DFT results

Q: What does RPBE//r²SCAN+rVV10 give for the removal of one surface atom as AlBr(g) on initially bare Al(111), after adsorbing 3.6 Br per nm² (0.83 nm² cell) (remark: not checked against measurements; an upper bound)?
A: The energy of removal at the most favourable site found, using surface ligands where any are needed is 1.47 eV.

Task: estimate the HSE06 ΔSCF on r²SCAN+rVV10 geometries result for an O atom (in CO; bonded to C; accepting an H bond from N) of reacted CO (turned into CH2NO (with NH2 from the slab, on Si)) on NH2/H-terminated Si(100)-(2×1) (one of each per dimer, all NH2 on the same side of the dimer row) (coverage 0.85 per nm²) (remark: other products may be lower; less sure, as electrons probably drifted into a level that the hole pulls down).
Answer: O 1s XPS binding energy referred to the vacuum level of the surface before adsorption and calibrated to a single measured peak 534.92 eV

Q: What does rev-vdW-DF2//r²SCAN+rVV10 give for SiMe3Cl adsorbed on bare monoclinic HfO2(001) (coverage 0.95 per nm², reacted: split into SiC3H9 (on O) and Cl (on Hf), 1 Si-Cl bond opened) (remark: not checked against measurements; the surface is metastable, as it has a lower form; other products may be lower)?
A: The reactive chemisorption energy, gas-phase reference (negative = exothermic) is -2.61 eV.

Task: estimate the optB88-vdW//rev-vdW-DF2 result for the reaction CH2C* → CH2* + C* on Si-terminated PtSi(011) (axes b < a < c) (remark: not checked against measurements; the surface itself rearranges).
Answer: ΔE_rxn (species adsorbed separately) 1.39 eV

Task: estimate the PBEsol result for interstitial Zn in C [Fd-3m] (charge +2) (remark: from a small supercell, whose images affect the defect strongly).
Answer: diagonal element of the isotropic on-site force-constant matrix of Zn 42.6 eV/Å²

Q: What does PBE0-D3(BJ)//ωB97X-D3(BJ) give for the gas-phase ion-pair formation e⁻ + SiPhCl2 → SiCl2⁻ + Ph⁺ + e⁻ (remark: not checked against measurements)?
A: The thermochemical threshold E_th(0 K) is 9.53 eV.

Q: What does r2SCAN give for an O atom (bonded to 2 Ga and 1 Zn; to 1 In, 2 Ga and 1 Zn without the defect; 3.03 Å from the defect) at an O vacancy holding two H (charge +2; as one H on metal and a hydroxyl; the missing O was bonded to 2 In and 1 Zn; nearest metals In at 2.0 Å, In at 2.3 Å, Zn at 2.7 Å, Ga at 3.4 Å and Ga at 3.6 Å) in am-InGaZnO4 (remark: such values missed their lab check; a learned potential made the glass; the structure isn't a minimum in HSE06)?
A: The oxygen-17 quadrupolar coupling C_Q is 4.69 MHz and the EFG asymmetry parameter η is 0.86.

Q: What does HSE06 give for extra O atom at an interstitial site near the amorphous HfO2/amorphous InGaZn4O7 interface (7.1 Å into the amorphous InGaZn4O7 from interface 1, bonded to 1 In + 1 O + 1 Zn at charge 0, bonded to 1 Ga + 1 In + 1 Zn at charge -2) (remark: one site in one model; the defect moves or rebonds away from this site; this method missed its lab check)?
A: The isotropic O-17 hyperfine coupling constant of the atom with the largest spin density, charge state -1 is -61.3 MHz.